Simulation summary

At the DFT-PBEsol level, the (112̄0) facet of CoPt₂Cu [R3m] (d_slab = 6.7 Å) shows a calculated band gap of 0.00 eV.
At the DFT-PBEsol level, the (100) surface of MgZn2S3 [I-4m2] (7.7 Å film) shows an electron affinity of 3.55 eV.
According to DFT-PBEsol, Hf₆CuTe₂ [P6̄2m] has a bulk modulus of 131 GPa.
At the DFT-HSE06 level, the (1 0 0) facet of Sc₃GeN [P4/mbm] (d_slab = 6.1 Å) shows a density of states within about 0.2 eV of the Fermi level of 0.573 states/eV per atom.
At the DFT-PBEsol level, scheelite-type LuVO₄ [I4₁/a] shows a formation energy of -2.97 eV per atom.
At the r2SCAN+rVV10 level, a two-dimensional crystal of ordered In₀.₇₅Ga₀.₂₅Se [Cm] (2L) (remark: doubtful) shows an electron affinity of 4.29 eV.
At the DFT-PBEsol level, Ti3GaC [C2/m] shows a formation energy of -0.66 eV per atom.
According to DFT-HSE06, the (11-20) surface of K3Na3Bi2 [P3m1] (5.6 Å film) has a calculated band gap of 0.65 eV.